Crystal  Symmetry  Theory  Result
Ca₂ScSbO₆  P4/mmm  r2SCAN meta-GGA  volume 12.8 Å³ per atom
TaIr₈  I4/mmm  SG4  formation energy -0.25 eV per atom